- Ca$_{2}$HfO$_{4}$ [Pbam, orthorhombic]: DFT-HSE06 high-frequency dielectric constant ε$_{∞}$ 3.52, refraction index 1.88, optical anisotropy Δn 0.073, normal-incidence reflectance below the band gap 0.093, α$_{e}$ 10.0 Å³ per formula unit
- Hf2Ni2GaSb [I-42d], electrons: r2SCAN + spin-orbit coupling (remark: The undoped crystal's own electrons and holes change the coefficient by 10 μV/K or more up to 10¹⁸ per cm³ at 600 K and up to 10¹⁹ at 900 K, and the second set's often at heavier doping and lower temperature too. Those values hang on the gap, and on giving electrons and holes the same relaxation time. HSE06 gives these bands a gap of 0.50 eV) thermoelectric power (TEP) at 300 K with doping of 1e+18 per cubic centimetre -534 μV K⁻¹, thermoelectric power (TEP) at 300 K with doping of 1e+19 per cubic centimetre -341 μV K⁻¹, thermoelectric power (TEP) at 300 K with doping of 1e+20 per cubic centimetre -173 μV K⁻¹, thermoelectric power (TEP) at 300 K with doping of 1e+21 per cubic centimetre -47 μV K⁻¹